First-principles data

We ran r2SCAN + dilute-defect thermodynamics on a native Pd interstitial in PdAl (P2$_{1}$3) (remark: not checked against measurements) and found that its effective energy of formation of the defect at low temperature, stoichiometric crystal is 3.54 eV.

When Si on Mo's site in MoSi2 (I4/mmm) is calculated with r2SCAN + dilute-defect thermodynamics (remark: not checked against measurements; may not be converged with the cell's size), the effective energy of formation of the defect at low temperature, stoichiometric crystal is 4.19 eV.

We ran r2SCAN + dilute-defect thermodynamics on a Si vacancy defect in CaSi$_{2}$ (R$\bar{3}$m) (the 6c Si site whose nearest neighbor is Si at 2.38 Å) (remark: not checked against measurements) and found that its effective energy of formation of the defect at low temperature, stoichiometric crystal is 0.94 eV.

We ran RPBE + dilute-defect thermodynamics on a Zr vacancy defect in ZrSi (Cmcm) (remark: not checked against measurements) and found that its effective energy of formation of the defect at low temperature, stoichiometric crystal is 2.09 eV.

When antisite Nb on the Al sublattice in Al$_{3}$Nb (I4/mmm) (the 4d Al site, D022 structure) is calculated with RPBE + dilute-defect thermodynamics (remark: not checked against measurements), the effective energy of formation of the defect at low temperature, stoichiometric crystal is 2.16 eV.

We ran PBEsol + dilute-defect thermodynamics on antisite Zr on the Al sublattice in Zr$_{3}$Al (Pm$\bar{3}$m) (remark: not checked against measurements) and found that its effective energy of formation of the defect at low temperature, stoichiometric crystal is 0.87 eV.

When an Al vacancy defect in Al$_{2}$Ca (Fd$\bar{3}$m) is calculated with PBEsol + dilute-defect thermodynamics (remark: not checked against measurements), the effective energy of formation of the defect at low temperature, stoichiometric crystal is 1.32 eV.

We ran PBEsol + dilute-defect thermodynamics on an Os vacancy defect in OsAl (Pm$\bar{3}$m) (remark: not checked against measurements) and found that its effective energy of formation of the defect at low temperature, stoichiometric crystal is 1.52 eV.

We ran PBEsol + dilute-defect thermodynamics on a native Cu interstitial in Cu$_{2}$Al$_{3}$ (P$\bar{3}$m1) (remark: not checked against measurements) and found that its effective energy of formation of the defect at low temperature, stoichiometric crystal is 0.32 eV.

We ran r2SCAN + dilute-defect thermodynamics on a Ta vacancy defect in TaSi$_{2}$ (P6$_{2}$22) (remark: not checked against measurements) and found that its effective energy of formation of the defect at low temperature, stoichiometric crystal is 1.95 eV.

We ran RPBE + dilute-defect thermodynamics on antisite Ta on the Al sublattice in Al$_{3}$Ta (I4/mmm) (the 2b Al site, D022 structure) (remark: not checked against measurements) and found that its effective energy of formation of the defect at low temperature, stoichiometric crystal is 1.15 eV.

When antisite Ni on the Al sublattice in Ni$_{2}$Al$_{3}$ (P$\bar{3}$m1) (the 1a Al site) is calculated with PBEsol + dilute-defect thermodynamics (remark: not checked against measurements), the effective energy of formation of the defect at low temperature, stoichiometric crystal is 2.76 eV.